DFT results

## V-substituted ZnO (P63mc, Zn-site dopant fraction 1.39%, dopant density 5.9×10²⁰ cm⁻³), periodic array of neutral dopants, at the undoped r2SCAN lattice, no spin-orbit coupling
LAK on r²SCAN geometries results
remark: not checked against measurements
CBM weight on V: 0.5 %
minority-minus-majority spin splitting of the conduction band minimum (CBM): 0.008 eV